Computed values

* MgZnO2 (Pmc2₁) with 3.12% In on the Zn site, 6.6×10²⁰ In atoms/cm³, ordered alloy, periodically repeated neutral dopants, lattice constants fixed at the undoped r2SCAN values, no SOC: TASK on r2SCAN geometries (remark: the same calculation in HSE06 missed its lab check) calculated change in E_g with doping (host-like valence edge to host-like conduction edge) -0.191 eV
* scandium-doped InSb (F-43m) with a dopant concentration of 4.5×10²⁰ atoms/cm³ (3.12% of the indium replaced), ordered doping with neutral centers, lattice parameters constrained to undoped r2SCAN+rVV10 values, excluding spin-orbit coupling: LAK on r2SCAN geometries (remark: the same calculation in HSE06 missed its lab check) calculated change in E_g with doping (host-like valence edge to host-like conduction edge) 0.158 eV
* Zn2SnO4 (P4122) with Sb at 6.25% of the Sn positions and a dopant density of 7.7×10^20 cm^-3, periodically doped with neutral impurities, r2SCAN cell parameters from before doping, excluding SOC: LAK on r2SCAN geometries (remark: the same calculation in HSE06 missed its lab check) calculated change in E_g with doping (host-like valence edge to host-like conduction edge) -0.058 eV
* Ge-doped diamond (Fd-3m) with [Ge] = 2.8×10²¹ cm⁻³ (1.56 at.% on C sites), periodically doped with neutral impurities, r2SCAN cell parameters from before doping, excluding SOC: LAK on r2SCAN geometries (remark: the same calculation in HSE06 missed its lab check) calculated change in E_g with doping (host-like valence edge to host-like conduction edge) -0.250 eV
* α-Ga2O3 in space group R-3c with H on 1.04% of its O sites, N(H) = 6.5×10²⁰ cm⁻³, periodically doped with neutral impurities, r2SCAN cell parameters from before doping, excluding SOC: TASK on r2SCAN geometries (remark: the same calculation in HSE06 missed its lab check) calculated change in E_g with doping (host-like valence edge to host-like conduction edge) 0.066 eV
* boron-doped GaSb (F-43m) with a dopant concentration of 5.5×10²⁰ atoms/cm³ (3.12% of the gallium replaced), ordered doping with neutral centers, lattice parameters constrained to undoped r2SCAN+rVV10 values, excluding spin-orbit coupling: r²SCAN (remark: the same calculation in HSE06 missed its lab check; other states lie between the host-like edges) calculated change in E_g with doping (host-like valence edge to host-like conduction edge) -0.074 eV
* crystalline Si3Ge (P-4m2) with 7.5×10²⁰ cm⁻³ of O impurities at 6.25% Ge-site occupancy, ordered alloy, periodic array of neutral dopants, at the undoped r2SCAN lattice, site symmetry mm2, no spin-orbit coupling: LAK on r2SCAN geometries (remark: not checked against measurements; other states lie between the host-like edges) calculated change in E_g with doping (host-like valence edge to host-like conduction edge) 0.371 eV
* Ga_Cd-doped wurtzite CdSe (P63mc, 2.78% of Cd sites, 4.9×10²⁰ cm⁻³), ordered doping with neutral centers, lattice parameters constrained to undoped r2SCAN+rVV10 values, excluding spin-orbit coupling: TASK on r2SCAN geometries (remark: the same calculation in HSE06 missed its lab check) calculated change in E_g with doping (host-like valence edge to host-like conduction edge) -0.129 eV
* P63mc phase of InN incorporating 2.0×10²¹ C atoms per cm³ in place of 6.25% of its In atoms, periodic neutral doping, host r2SCAN lattice, single mirror plane at the site, without spin-orbit coupling: LAK on r2SCAN geometries (remark: the same calculation in HSE06 missed its lab check; the host is distorted throughout the cell) calculated change in E_g with doping (host-like valence edge to host-like conduction edge) -0.126 eV
* ZnSe:P (F-43m, [P] = 1.4×10²¹ cm⁻³, 6.25% of the Se sublattice), periodically doped with neutral impurities, r2SCAN cell parameters from before doping, excluding SOC: r²SCAN (remark: the same calculation in HSE06 missed its lab check) calculated change in E_g with doping (host-like valence edge to host-like conduction edge) -0.041 eV
* α-Ga2O3 in space group R-3c with Mo on 1.56% of its Ga sites, N(Mo) = 6.5×10²⁰ cm⁻³, periodically doped with neutral impurities, r2SCAN cell parameters from before doping, excluding SOC: TASK on r2SCAN geometries (remark: not checked against measurements; other states lie between the host-like edges) calculated change in E_g with doping (host-like valence edge to host-like conduction edge) 0.065 eV
* Cd-doped Ge (Fd-3m, 3.12 at.% substitutional Cd, 1.4×10²¹ cm⁻³), neutral dopants in a periodic supercell, undoped r2SCAN lattice parameters, without SOC, CBM taken at L: LAK on r2SCAN geometries (remark: the same calculation in HSE06 missed its lab check) calculated change in E_g with doping (host-like valence edge to host-like conduction edge) -0.331 eV